Computed values

When the Ta4In2O11(11-20) surface in R-3c is calculated with r2SCAN, the γ_surf is 0.79 J m⁻².
When the ZnPt4Si3(01-12) surface in R3 is calculated with PBEsol, the γ_surf is 1.16 J m⁻².
We ran r2SCAN on the alpha-tin selenide(100) surface and found that its γ_surf is 0.14 J m⁻².
When the Al3CuP2Se2(001) surface in P-4m2 is calculated with r²SCAN+rVV10, the γ_surf is 0.48 J m⁻².